First-principles data

[HSE06 hybrid DFT] V6Mo2Mn in C2/m, (001) surface, 18.9 Å film: DOS within ~0.2 eV of EF = 0.752 states/eV per atom
[rMS-RPBEl] NbNi₂Si₂ in I4/mmm, tetragonal, (100)-oriented surface, 7.2 Å thin film: vacuum work function = 4.7 eV
[DFT-LDA] GaAl₃N₂P₂ in P3m1, trigonal, (11-20)-oriented surface, 8.7 Å thin film: electron affinity χ = 4.4 eV
[HSE06 hybrid DFT] KGeH₃ in P2₁/m, monoclinic: smallest interatomic separation = 1.600 Å
[DFT (PBEsol)] Ir₃RhIn₄ in I4/mmm, tetragonal, (100)-oriented surface, 4.6 Å thin film (remark: doubtful): DOS within ~0.2 eV of EF = 0.966 states/eV per atom
[r2SCAN meta-GGA] CaHfIr in P4/nmm, (100) surface, 6.7 Å film: calculated bandgap = 0.0 eV
[r2SCAN meta-GGA] BaMgZnGa₂ in I-4m2, tetragonal, (100)-oriented surface, 4.5 Å thin film: DOS within ~0.2 eV of EF = 0.461 states/eV per atom
[HSE06 hybrid DFT] 6H-BaRuO3 in P63/mmc: DOS within ~0.4 eV of EF = 0.402 states/eV per atom
[DFT (PBEsol)] Sr₂Cu₂CoO₂Se₂ in I4/mmm, tetragonal, (100)-oriented surface, 5.8 Å thin film: DOS within ~0.2 eV of EF = 0.368 states/eV per atom, spin polarization near EF = -48.45 %, maximum site-projected spin moment = 2.019 μB
[MACE-MPA-0 (machine-learned potential)] WMoGe₂Si₂ in Amm2, orthorhombic, substitutional manganese impurity at the tungsten site, 1 in every 6 substituted: substitution energy E_sub = 0.3 eV
[r2SCAN+rVV10] SrNiCu₂ in R-3m, rhombohedral, (10-10)-oriented surface, 7.1 Å thin film: vacuum work function = 3.6 eV
[HISS] MoRu₄Al₃ in I4/mmm, tetragonal, (100)-oriented surface, 4.2 Å thin film: calculated bandgap = 0.0 eV
[r2SCAN+SOC] LaSn in Cmcm, orthorhombic, (001)-oriented surface, 13.2 Å thin film: DOS within ~0.2 eV of EF = 0.690 states/eV per atom
[Stillinger-Weber (force field)] CdHgTe2 in I-42d, (110) surface, 9.2 Å film: surface energy = 0.5 J/m²
[r2SCAN meta-GGA] Au₁₃Cu₂ in P-1, triclinic, (100)-oriented surface, 9.9 Å thin film: vacuum work function = 5.0 eV
[HSE06 hybrid DFT] LaScTiIr₂ in I-4m2, tetragonal, (100)-oriented surface, 6.4 Å thin film (remark: doubtful: it includes the strain energy of another functional's geometry): surface energy = 1.5 J/m²
[DFT (PBEsol)] La₂CoIn in Cmcm, orthorhombic: DOS within ~0.4 eV of EF = 0.798 states/eV per atom
[HISS] Sr₂CaIr in Pnma, orthorhombic, substitutional cobalt impurity at the iridium site, 1 in every 8 substituted: DOS within ~0.4 eV of EF = 0.453 states/eV per atom
[GFN1-xTB (tight binding)] ordered Ge₀.₇₅Si₀.₂₅ in R-3, rhombohedral: DOS within ~0.4 eV of EF = 0.222 states/eV per atom
[r2SCAN meta-GGA] Pd2CuSn in P4/mmm, neutral Pd-on-Sn antisite, 32-atom cell, from the pure elements: E_f = 0.2 eV
[r2SCAN+D3(BJ)] InSiTe₃ in P-31m, trigonal, substitutional aluminum impurity at the indium site, 1 in every 6 substituted: lattice constant a = 7.046 Å, c-axis lattice parameter = 7.217 Å, avg. dopant–NN distance (6 neighbors) = 2.864 Å, relative change in mean atomic volume = -1.070 %
[HSE06+D3] SbAsO₃ in P2₁/c, monoclinic, two-dimensional structure, layer count 2: ionization potential = 6.5 eV
[DFT (PBEsol)] GeSi₃C₃Sn in Amm2, orthorhombic: formation energy = 0.2 eV atom⁻¹
[DFT-LDA] Rb₂CaZn₂Se₂S₂ in Cm, monoclinic: electron band mass = 0.22 m_0